DFT results

Formula	Space group	System	Theory	Result
monoclinic SrYZn2Ga2	C2/m	substitutional La impurity at the Sr site (La_Sr), substitution level 1/4	WC	density of states within about 0.4 eV of the Fermi energy 0.433 states/eV per atom
NiCuAl2	Fm-3m	-	SG4	density of states within about 0.4 eV of the Fermi energy 0.231 states/eV per atom
BaIrNiCu	R3m	Ag substituting for Ir, 1 in 8	HSE06	density of states within about 0.4 eV of the Fermi energy 0.319 states/eV per atom
tetragonal Ti8Ru3Pd	P4/mmm	neutral antisite Ti on the Ru sublattice (Ti_Ru) (site 1 of 2), 48-site supercell	r2SCAN+SOC	density of states within about 0.4 eV of the Fermi energy 0.928 states/eV per atom
monoclinic Nb10Mo	C2/m	-	r²SCAN	density of states within about 0.4 eV of the Fermi energy 1.264 states/eV per atom
orthorhombic Hf3TiN4	Cmmm	neutral missing Ti atom (v_Ti), 32-site supercell	mBEEF	density of states within about 0.4 eV of the Fermi energy 0.296 states/eV per atom
monoclinic Y3Sc2GaSe6	Cm	-	r²SCAN	density of states within about 0.4 eV of the Fermi energy 0.467 states/eV per atom; G_Hill 41.21 GPa; polycrystalline Young's modulus (Hill) 102.5 GPa; mixing energy relative to YScSe2 and YGaSe2 in the R3m structure 18.89 meV per atom; Hill-averaged Poisson ratio 0.244; aggregate compressional wave velocity VP 4.751 km/s
tetragonal SrCoRuGe2	I-4m2	substitutional Pt impurity at the Co site (Pt_Co), substitution level 1/5	HSE06	density of states within about 0.4 eV of the Fermi energy 0.304 states/eV per atom
TiCr2	Fd-3m	V substituting for Cr, 1 in 16	LDA	density of states within about 0.4 eV of the Fermi energy 0.719 states/eV per atom
Mo4ReS8Se2	Cm	-	r2SCAN+D3(BJ)	density of states within about 0.4 eV of the Fermi energy 0.449 states/eV per atom
monoclinic Sc4Zr	C2/m	-	r2SCAN+SOC	density of states within about 0.4 eV of the Fermi energy 1.479 states/eV per atom
La2Rh4ZnGe3	C222	Sn substituting for Ge (4-fold site), 1 in 9	optB86b-vdW	density of states within about 0.4 eV of the Fermi energy 0.624 states/eV per atom